First-principles data

Within MACE-MPA-0 (machine-learned potential), the hafnium zirconium cobalt silicide HfZrCoSi2 (I-4m2, No. 119) is found to have a ΔH_f of -0.60 eV/atom. Within PET-OMAD-S (machine-learned potential), Ga7As3Bi4 (R3m, No. 160) is found to have a ΔH_f of -0.05 eV/atom. the niobium silver oxide Nb2AgO6 (P-1, No. 2) was studied in TM (remark: doubtful: it includes the strain energy of another functional's geometry), where its ΔH_f equals -2.10 eV/atom. intermetallic MgTi3Fe4 (R-3m, No. 166) was studied in LDA (remark: doubtful: it includes the strain energy of another functional's geometry), where its ΔH_f equals -0.16 eV/atom.